Simulation summary

* CN₃Zr₄ in I4/mmm: DFT (r2SCAN) phonon resistivity ρph perpendicular to c at room temperature 12.70 μΩ cm, c-axis resistivity due to electron-phonon scattering at room temperature 25.55 μΩ cm, λe-ph 0.593, electron mean free path (EMFP) at room temperature 7.068 nm
* Ti4CoP in I422: DFT-PBEsol (remark: doubtful) phonon resistivity ρph perpendicular to c at room temperature 194.1 μΩ cm, c-axis resistivity due to electron-phonon scattering at room temperature 158.6 μΩ cm, λe-ph 1.146, electron mean free path (EMFP) at room temperature 0.888 nm
* AuRhZnZr in I4̄m2: DFT-PBEsol (remark: doubtful) phonon resistivity ρph perpendicular to c at room temperature 37.20 μΩ cm, c-axis resistivity due to electron-phonon scattering at room temperature 95.94 μΩ cm, λe-ph 0.275, electron mean free path (EMFP) at room temperature 31.30 nm
* WMo3 in P4/nmm: DFT (r2SCAN) phonon resistivity ρph perpendicular to c at room temperature 6.037 μΩ cm, c-axis resistivity due to electron-phonon scattering at room temperature 7.140 μΩ cm, λe-ph 0.355, electron mean free path (EMFP) at room temperature 13.27 nm
* CCuNiY₂ in P4/mmm: DFT (r2SCAN) phonon resistivity ρph perpendicular to c at room temperature 33.43 μΩ cm, c-axis resistivity due to electron-phonon scattering at room temperature 14.55 μΩ cm, λe-ph 0.402, electron mean free path (EMFP) at room temperature 5.426 nm
* AlNi₂W in P6₃/mmc: DFT (r2SCAN) phonon resistivity ρph perpendicular to c at room temperature 120.8 μΩ cm, c-axis resistivity due to electron-phonon scattering at room temperature 74.39 μΩ cm, λe-ph 0.515, electron mean free path (EMFP) at room temperature 1.881 nm
* GaPdRuTi in I4̄m2: DFT (r2SCAN) phonon resistivity ρph perpendicular to c at room temperature 159.0 μΩ cm, c-axis resistivity due to electron-phonon scattering at room temperature 9.066 μΩ cm, λe-ph 0.318, electron mean free path (EMFP) at room temperature 7.682 nm
* CaCu₂Ni in R3m: DFT (r2SCAN) phonon resistivity ρph perpendicular to c at room temperature 4.808 μΩ cm, c-axis resistivity due to electron-phonon scattering at room temperature 18.41 μΩ cm, λe-ph 0.188, electron mean free path (EMFP) at room temperature 19.20 nm
* TiNbPt6 in P4/mmm: DFT (r2SCAN) phonon resistivity ρph perpendicular to c at room temperature 45.58 μΩ cm, c-axis resistivity due to electron-phonon scattering at room temperature 62.60 μΩ cm, λe-ph 0.489, electron mean free path (EMFP) at room temperature 3.781 nm
* La2Rh3Au in R-3m, on the lattice of La2Rh3Ni: DFT-PBEsol phonon resistivity ρph perpendicular to c at room temperature 34.63 μΩ cm, c-axis resistivity due to electron-phonon scattering at room temperature 32.95 μΩ cm, λe-ph 0.451, electron mean free path (EMFP) at room temperature 4.056 nm
* C₄Ti₃W in I4/mmm: DFT (r2SCAN) phonon resistivity ρph perpendicular to c at room temperature 26.53 μΩ cm, c-axis resistivity due to electron-phonon scattering at room temperature 35.18 μΩ cm, λe-ph 0.651, electron mean free path (EMFP) at room temperature 4.818 nm
* Ti6Al2As in P-62m, on the lattice of Ti6Ga2As: DFT (r2SCAN) phonon resistivity ρph perpendicular to c at room temperature 152.2 μΩ cm, c-axis resistivity due to electron-phonon scattering at room temperature 23.61 μΩ cm, λe-ph 0.489, electron mean free path (EMFP) at room temperature 3.027 nm
* RhW₄ in R3̄m, in the Nb₄Rh lattice: DFT-PBEsol (remark: doubtful) phonon resistivity ρph perpendicular to c at room temperature 103.2 μΩ cm, c-axis resistivity due to electron-phonon scattering at room temperature 69.05 μΩ cm, λe-ph 1.776, electron mean free path (EMFP) at room temperature 1.091 nm
* Ti5C2N3 in P-6m2: DFT-PBEsol (remark: doubtful) phonon resistivity ρph perpendicular to c at room temperature 108.1 μΩ cm, c-axis resistivity due to electron-phonon scattering at room temperature 111.0 μΩ cm, λe-ph 1.332, electron mean free path (EMFP) at room temperature 1.155 nm
* SbSiTi in P4/nmm: DFT (r2SCAN) phonon resistivity ρph perpendicular to c at room temperature 18.67 μΩ cm, c-axis resistivity due to electron-phonon scattering at room temperature 56.49 μΩ cm, λe-ph 0.339, electron mean free path (EMFP) at room temperature 7.323 nm
* Al₃CoNiRu in P4mm, (001) biaxial strain, ε∥ = +2%, ε⊥ = 0: DFT-PBEsol phonon resistivity ρph perpendicular to c at room temperature 10.63 μΩ cm, c-axis resistivity due to electron-phonon scattering at room temperature 11.98 μΩ cm, λe-ph 0.149, electron mean free path (EMFP) at room temperature 19.17 nm